With HSE, we obtain for the (110) surface plane of tetragonal As2BeGe [No. 122] (3.8 Å thick layer) an ionization energy of 5.80 eV.
Calculations on the (100) surface plane of orthorhombic F2IKO2 [No. 29] (12.4 Å thick layer) with mBEEF yield an ionization energy of 6.64 eV.
Calculations on the (100) surface plane of tetragonal Al3As2P [No. 119] (6.0 Å thick layer) with BLYP yield an ionization energy of 4.97 eV.
Calculations on a substitutional N impurity at the O site in a sheet of H2O6P2Zr (sublattice concentration 1/18) with r²SCAN (remark: doubtful) yield an ionization energy of 6.34 eV.
Calculations on the (100) surface plane of tetragonal Ag2Br2Cl3Cs3 [No. 139] (10.2 Å thick layer) with LDA yield an ionization energy of 5.16 eV.
With GGA-PBEsol, we obtain for an atomically thin sheet of monoclinic S3SeW2 [No. 7] (2 monolayers) (remark: doubtful) an ionization energy of 4.87 eV.
Calculations on an atomically thin sheet of triclinic BrIS2Zr [No. 2] (layer number N = 1) with TM yield an ionization energy of 6.14 eV.
With HSE12, we obtain for the (100) surface plane of tetragonal Br2Cl4Cs2Ir [No. 139] (7.4 Å thick layer) (remark: doubtful: this k-mesh is coarse for a metal) an ionization energy of 7.31 eV.